Nb$_{10}$Ge$_{7}$ in P$\bar{3}$1m by r²SCAN -> average DOS within approximately ±0.4 eV of the Fermi level 0.498 states/eV per atom, G$_{VRH}$ 96.67 GPa, polycrystalline Young's modulus (Hill) 247.1 GPa, elastic stiffness coefficient c$_{11}$ 338.1 GPa, elastic stiffness coefficient c$_{12}$ 123.0 GPa, elastic stiffness coefficient c$_{13}$ 103.9 GPa
RuCoIr$_{6}$ in P4/mmm by GGA-PBEsol -> average DOS within approximately ±0.4 eV of the Fermi level 1.067 states/eV per atom
TaVIr$_{10}$ in Imm2 by r²SCAN -> average DOS within approximately ±0.4 eV of the Fermi level 0.845 states/eV per atom
MnFeCo$_{2}$Pb$_{2}$ in Pmc2$_{1}$ by r²SCAN -> average DOS within approximately ±0.4 eV of the Fermi level 0.582 states/eV per atom, DOS spin polarization near E$_{F}$ -36.10 %, maximum local spin moment 3.702 Bohr magnetons